Q: What does r2SCAN+rVV10 give for O₃ adsorbed on the bare (100) facet of Cu (intact molecule, surface coverage 0.99 nm^-2) (remark: at best metastable, as a reacted form is lower in r2SCAN+rVV10)?
A: The Bader net charge on the adsorbed molecule or its fragments is -1.19 e and the ΔWF on adsorption is 0.50 eV.

Task: estimate the r2SCAN result for Os_Zr in monoclinic zirconium(IV) oxide (#14) (spin state with total moment 1 μB for defect charge -3 and 0 μB for defect charge -4, metastable form of the defect at charge -4) (remark: one charge is never the lowest (negative U); it has rearranged away from the named sites; one charge would lose its carrier to a band; the host also self-traps holes; such energies were too low in their lab check).
Answer: classical (Franck-Condon) emission energy for radiative hole capture at charge -4 3.51 eV

Q: What does PBE0-D3(BJ)//ωB97X-D3(BJ) give for the electron-induced dipolar dissociation of gaseous CH₂ClI into I⁻ and CH₂Cl⁺ (remark: not checked against measurements)?
A: The reaction threshold energy from thermochemistry at 0 K is 7.95 eV.

Q: What does RPBE give for an As dangling bond (backed by one As, one Ga and one In) near the interface of Al2O3 on As-terminated In0.5Ga0.5As(001) (1.4 Å into the In0.5Ga0.5As from interface 2, the lower As-terminated (001) face of In0.5Ga0.5As against Al2O3, total charge 0, reaction: among the atoms of As• + H2O, a step that breaks O-H and forms As-H) (remark: one path at one site in one model; the reactants have a lower arrangement; not checked against measurements)?
A: The reaction energy (negative = exothermic) is -0.09 eV.

Q: What does r2SCAN on r2SCAN+rVV10 geometries give for a surface Al atom (bonded to 9 Al, and to Mo of the adsorbate; 0.3 Å below the adsorbate-free surface's top heavy atom) beside the adsorbed product of the step MoF6 → MoF5* + F* on bare Al(111) (coverage 0.91 per nm²) (remark: the product may have lower forms)?
A: The Bader charge on Al in the ground state is -0.41 e and the final-state partial charge on Al from Bader analysis, including the charge of the core hole is -1.99 e.

Q: What does r2SCAN+rVV10 give for a Cl atom (bonded to Si, and to Si of the surface; Cl-Si 2.20 Å, Cl-surface Si 2.26 Å; one of 2 alike) of intact adsorbed SiCl4 on bare β-Si₃N₄ (0001) surface (at a coverage of 0.67/nm²) (remark: the surface is metastable, as it has a lower form; at best metastable, as a reacted form is lower)?
A: The vertical distance above the highest heavy atom of the adsorbate-free surface is 1.5 Å.

Q: What does ωB97M(2) with measured sublimation enthalpies give for the reaction 3 MoO2Br2(g) + 4 H2(g) → Mo(s) + 2 MoOBr3(g) + 4 H2O(g) (remark: the same calculation in ωB97M-V missed its lab check)?
A: The change in enthalpy on reaction, ΔH, at 298 K is -0.17 eV.

Q: What does PBE0-D3(BJ)//ωB97X-D3(BJ) give for gaseous EtPO3H2 (name: ethylphosphonic acid)?
A: The first vertical ionization energy is 10.57 eV.

Q: What does transition-state theory on HSE06-D3(BJ)//r2SCAN+rVV10 give for the reaction O-Hf(C5H5)(NMe2)2* + H2O → O-Hf(NMe2)2(OH)* + CpH (co-reactant's ligand exchange; following O-H* + HfCp(NMe2)3 → O-Hf(C5H5)(NMe2)2* + HNMe2; the grafted Hf is bonded to one O of the surface) on SiO₂(101) surface (α-cristobalite) bearing 4.9 OH/nm² as single silanols (A = 1.63 nm² per surface cell) (remark: r2SCAN+rVV10 missed its lab check on barriers; a higher saddle may lie on the way)?
A: The lg(k/s⁻¹), adsorbed state → TS, at 300 °C is 4.3 and the lg(k/s⁻¹), adsorbed state → TS, at 400 °C is 5.6.

Task: estimate the r2SCAN-D4//ωB97X-D3(BJ) result for the gas-phase EI fragmentation CdF₂ + e⁻ → [CdF]⁺ + F + 2e⁻ (remark: not checked against measurements).
Answer: reaction threshold energy from thermochemistry at 0 K 13.57 eV

Task: estimate the HSE06 on r2SCAN geometries result for an O atom (bonded to 1 In, 2 Ga and 1 Zn at 1.94 to 2.25 Å) in amorphous 3:1:1 indium-gallium-zinc oxide (quenched, defect-free, sample ID 1) (remark: such values missed their lab check; a learned potential made the glass).
Answer: nuclear quadrupole coupling constant C_Q of ¹⁷O 1.51 MHz

Task: estimate the r2SCAN with a full core hole result for an O atom (neighbours Ga at 1.84 Å (which has 4 O), Zn at 1.94 Å (4 O), In at 2.08 Å (5 O); 3.29 Å from the defect) at an O vacancy (charge 0; the missing O was bonded to 1 In, 1 Ga and 1 Zn; nearest metals Zn at 1.6 Å, Ga at 1.8 Å, In at 2.5 Å, Zn at 2.6 Å and In at 3.1 Å) in low-density a-InGaZnO₄ (ρ = 5.24 g/cm³) (broadened by 1 eV, energy scale aligned to the experimental peak of ZnO) (remark: such values missed their lab check; a learned potential made the glass).
Answer: O K-edge absorption threshold (taken at a cross-section of 0.25 Mb) 532.17 eV, O K-edge XAS centroid (528–548 eV) 538.29 eV, position of the 1st of 3 absorption peaks at the O K edge 533.3 eV, E_peak (O K-edge XAS, 2nd of 3 peaks) 536.1 eV and photon energy at the 3rd of 3 O K-edge absorption maxima 542.2 eV

Task: estimate the ωB97M-V//ωB97X-D3(BJ) result for the gas-phase dissociative electron attachment e⁻ + LaMe2(OH) → LaMe(OH) + CH3⁻ (remark: not checked against measurements).
Answer: reaction threshold energy from thermochemistry at 0 K 2.66 eV

Task: estimate the r2SCAN result for substitutional Ge on the Ga sublattice at an anti-phase boundary on (110) in GaP (gallium monophosphide) (#216) (with an in-plane translation away from the ideal structure, q = +1).
Answer: Q_Bader(Ge), site nearest the fault plane 0.46 e, dNN(Ge), site closest to fault plane 2.344 Å, QTAIM charge of Ge at a site remote from the fault 0.77 e and dNN(Ge) far from the fault 2.345 Å

Q: What does r2SCAN+rVV10 give for one Ar atom in vitreous TiO₂ (remark: not checked against measurements; a learned potential made the glass; in some cells the gas only turns or shifts at the saddle, or the barrier is only a lower bound for its path, or a lower path may be missing, or what the saddle joins is unconfirmed, or the top is approximate, as no saddle converged)?
A: The median permeation barrier over 5 cells (highest point on the lowest-barrier path through the glass, relative to the free gas) is 4.00 eV, the activation energy for permeation with ZPE correction (peak of the most favourable route through the glass, measured from the free gas, median across 5 cells) is 4.03 eV, the 5-cell median of the bottleneck energy on the easiest diffusion path through the glass, relative to the most stable site is 3.24 eV and the ZPE-corrected diffusion barrier (highest point on the lowest-barrier path through the glass, relative to the most stable site, median of 5 cells) is 3.25 eV.

Task: estimate the optB86b-vdW on r2SCAN geometries result for Ru diffusing by the vacancy mechanism in NbC (columbium carbide) (#225) (C-substitutional, in a pair with V_C, rich limits at Δμi = 0 or zero vacancy formation energy, whichever is reached first, without other compounds) (remark: the same calculation in r2SCAN missed its lab check; diffusion in real samples may be far faster).
Answer: diffusion activation energy at the equilibrium vacancy concentration under Nb-rich conditions 2.39 eV and diffusion activation energy at the equilibrium vacancy concentration under C-rich conditions 2.52 eV